Compound  Space group  System  Method  Remark  Result
(010)-oriented Zr2Ti3Si4 surface  P2_1/c  10.2 Å thick  HSE06  -  average DOS within approximately ±0.2 eV of the Fermi level 0.519 states/eV per atom
(110)-oriented Sc5Fe surface  C2/m  12.2 Å thick  r²SCAN  -  average DOS within approximately ±0.2 eV of the Fermi level 1.300 states/eV per atom
Ta3WMo  C2/m  (001) surface, 11.1 Å film  r²SCAN  -  average DOS within approximately ±0.2 eV of the Fermi level 0.842 states/eV per atom
Ti2In2N  R-3m  -  SG4  -  average DOS within approximately ±0.2 eV of the Fermi level 0.570 states/eV per atom
(110)-oriented Ir2Ni5Ga surface  Fmmm  6.3 Å thick  HSE06  -  average DOS within approximately ±0.2 eV of the Fermi level 0.305 states/eV per atom; spin polarization P close to the Fermi level -7.61 %; maximum local spin moment 1.083 Bohr magnetons
SrAu2AgGe  -  (010) film, about 9 Å thick ({100} on the underlying tetragonal axes), with Sn for the outermost Ge  r²SCAN  -  average DOS within approximately ±0.2 eV of the Fermi level 0.466 states/eV per atom
(10-10)-oriented YGa3Al2 surface  P-3m1  11.7 Å thick  r2SCAN+SOC  -  average DOS within approximately ±0.2 eV of the Fermi level 0.365 states/eV per atom
YPd2Si2  -  (100)-oriented slab, ≈8 Å thick, Pd → Pt substitution at the outermost Pd sites  v2-sregTM  -  average DOS within approximately ±0.2 eV of the Fermi level 0.487 states/eV per atom
(11-20)-oriented Mo2AlC surface  R3m  9.0 Å thick  r2SCAN+SOC  -  average DOS within approximately ±0.2 eV of the Fermi level 0.710 states/eV per atom
(0001)-oriented Rh2In3 surface  P-3m1  16.4 Å thick  r2SCAN+SOC  -  average DOS within approximately ±0.2 eV of the Fermi level 0.485 states/eV per atom
(010)-oriented ScWO4 surface  Cmmm  10.4 Å thick  PBEsol  -  average DOS within approximately ±0.2 eV of the Fermi level 0.483 states/eV per atom
(101)-oriented Ti3Ru2Pt surface  P4/mmm  11.7 Å thick  r2SCAN+rVV10+SOC  -  average DOS within approximately ±0.2 eV of the Fermi level 0.740 states/eV per atom
LaPtAuSi2  -  (100)-oriented slab, ca. 11 Å thick, in the ordered crystal's own setting, outermost Au sites occupied by Cu  HISS+SOC  -  average DOS within approximately ±0.2 eV of the Fermi level 0.327 states/eV per atom
Nb4AuAlC2  P-6m2  -  PBEsol  -  average DOS within approximately ±0.2 eV of the Fermi level 0.368 states/eV per atom; G_VRH 106.5 GPa; Young's modulus (Voigt–Reuss–Hill average) 271.3 GPa; c11 339.0 GPa; c12 119.2 GPa; c13 142.1 GPa
(100)-oriented InCu3Au4Sn4 surface  C2/m  6.6 Å thick  HSE06  doubtful  average DOS within approximately ±0.2 eV of the Fermi level 0.289 states/eV per atom
(010)-oriented Sc6BiSe3 surface  P2_1/m  3.8 Å thick  r²SCAN  -  average DOS within approximately ±0.2 eV of the Fermi level 1.202 states/eV per atom
OsO2Cl2  I4/mmm  2D form, 3 monolayers  r2SCAN+D3(BJ)-ATM  doubtful  average DOS within approximately ±0.2 eV of the Fermi level 0.580 states/eV per atom; spin polarization P close to the Fermi level -44.32 %; maximum local spin moment 0.425 Bohr magnetons
ScZr4Ru5  P4/mmm  -  vdW-DF-cx  -  average DOS within approximately ±0.2 eV of the Fermi level 0.289 states/eV per atom
(11-20)-oriented Ti3VAl2N2 surface  P3m1  5.9 Å thick  PBEsol  -  average DOS within approximately ±0.2 eV of the Fermi level 0.726 states/eV per atom
ordered ZrS0.5Se0.5Te  Pm  2D form, 4 monolayers  rVV10  -  average DOS within approximately ±0.2 eV of the Fermi level 0.208 states/eV per atom
(010)-oriented Y3GaSe2 surface  Immm  5.7 Å thick  r2SCAN+rVV10  -  average DOS within approximately ±0.2 eV of the Fermi level 0.315 states/eV per atom
IrB (iridium monoboride)  Cmcm  (100)-oriented surface, 8.1 Å thick  r2SCAN+SOC  -  average DOS within approximately ±0.2 eV of the Fermi level 0.284 states/eV per atom
(11-20)-oriented Hf2Ni3CuAl2 surface  P3m1  8.2 Å thick  PBEsol  -  average DOS within approximately ±0.2 eV of the Fermi level 0.710 states/eV per atom
(10-10)-oriented Y3PdAl3Si2 surface  P-62m  17.8 Å thick  r²SCAN  -  average DOS within approximately ±0.2 eV of the Fermi level 0.348 states/eV per atom
Ta3Mo  -  (100) film, about 9 Å thick ({110} on the underlying cubic axes), with Cr for the outermost Mo  HSE06  -  average DOS within approximately ±0.2 eV of the Fermi level 0.670 states/eV per atom
WIr3  Pm-3m  -  PBEsol  -  average DOS within approximately ±0.2 eV of the Fermi level 0.690 states/eV per atom; mean magnitude of the group velocity on the Fermi surface 4.666 10⁵ m/s
ThPd2Ge2  I4/mmm  (100) surface, 8.5 Å film  PBEsol  -  average DOS within approximately ±0.2 eV of the Fermi level 0.756 states/eV per atom
La3Pd3Ge  -  (010)-oriented slab, with a thickness of about 9 Å, orientation given in the ordered crystal's own axes  r²SCAN  -  average DOS within approximately ±0.2 eV of the Fermi level 0.666 states/eV per atom
(10-10)-oriented La2Pd6Zn surface  P-3m1  9.9 Å thick  BEEF-vdW  -  average DOS within approximately ±0.2 eV of the Fermi level 0.364 states/eV per atom
Ir (iridium)  -  (0001)-oriented slab, ≈13 Å thick, Ir → Ru substitution at the outermost Ir sites  WC  -  average DOS within approximately ±0.2 eV of the Fermi level 1.122 states/eV per atom
YScMn2CSi2  Cm  -  r2SCAN+rVV10  -  average DOS within approximately ±0.2 eV of the Fermi level 0.485 states/eV per atom; spin polarization P close to the Fermi level -11.46 %; maximum local spin moment 1.820 Bohr magnetons
(110)-oriented Sr4Ca3 surface  I4/mmm  9.7 Å thick  PBEsol  -  average DOS within approximately ±0.2 eV of the Fermi level 1.337 states/eV per atom